DFT results

| formula | symmetry | functional | energy of formation [eV/atom] |
|---|---|---|---|
| LaAgSnSe3 | Cmcm | r²SCAN+rVV10 | -1.07 |
| Ca3UPu2N6 | C2/m | r2SCAN | -1.53 |
| NbV2Al | Fm-3m | r2SCAN | -0.34 |
| Cr-Ag-Au compound Cr2AgAu9 | P4/mmm | r2SCAN | -0.06 |
| rubidium magnesium indium chloride (Rb2Mg2InCl7) | I4/mmm | r²SCAN+rVV10 | -2.07 |
| Hf-Cu-Au compound Hf2Cu3Au | P4mm | r2SCAN | -0.23 |
| rubidium lutetium telluride (RbLu5Te8) | C2/m | r²SCAN+rVV10 | -1.55 |
| Ag2Co3(P2O7)2 | P-1 | r²SCAN+U | -1.96 |